Crystal	System	Method	Remark	Result
(110) surface of MgF2	ligand transfer F* + AlCl(CH3)2 → CH3* + AlFCl(CH3), which hands CH3 to a top Mg atom (originally bonded to 5 F), in-plane supercell area: 1.58 nm2	r2SCAN+rVV10	the saddle may be that of another motion	zero-point vibrational energy correction to the barrier from the adsorbed state -0.05 eV; zero-point energy correction to the transition-state energy, relative to the separated reactants 0.01 eV
amorphous Si3N4 with 4.3 F and 4.3 NH per nm²	etch step (*N)2SiF2 + Cl(g) → (*N)SiClF2 + *N• (Cl• breaking the Si-N back bond, from the Si side; once the site has reacted with 1 HF), Si site with initial d(Si–F) = 1.58, 1.58 Å and d(Si–N) = 1.73, 1.74 Å, 1.16 nm² supercell	r2SCAN+rVV10	one patch of a glass that a learned potential made; one site of one small amorphous model; the saddle covers only a later part of the step; the surface is metastable, as it has a lower form	zero-point vibrational energy correction to the barrier from the adsorbed state -0.02 eV